Simulation summary

## (101) face of alpha-cristobalite SiO2 carrying 4.9 hydroxyls per square nanometre as single silanols, Cl atom (in ClH3NSi; bonded to Si) of the adsorbed product of the step O-SiHCl2* + NH3 → O-SiHCl(NH2)* + HCl (earlier: SiHCl3 binds at O-H and loses Cl as HCl), at a coverage of 0.61/nm²
r2SCAN ΔSCF on r2SCAN+rVV10 geometries results
remark: not checked against measurements; the product may have lower forms
core-level Cl 2p3/2 binding-energy shift (relative to Cl bonded to Si in gaseous SiHCl3): -0.60 eV
initial-state part of the Cl 2p3/2 shift (relative to Cl bonded to Si in gaseous SiHCl3): -0.01 eV
final-state (screening) part of the Cl 2p3/2 shift (relative to Cl bonded to Si in gaseous SiHCl3): -0.59 eV

## hydroxylated monoclinic (-111) HfO2 with surface densities of 2.3 × 10¹⁴ cm⁻² terminal OH, 2.3 × 10¹⁴ cm⁻² bridging OH and 2.3 × 10¹⁴ cm⁻² H2O, Cl atom (bonded to Hf; one of 2 alike) of intact adsorbed HfCl4, at a coverage of 0.76/nm²
HSE06 ΔSCF on r2SCAN+rVV10 geometries results
remark: not checked against measurements; a bond of the surface opens
core-level Cl 2p3/2 binding-energy shift (relative to Cl bonded to Hf in gaseous HfCl4): -2.94 eV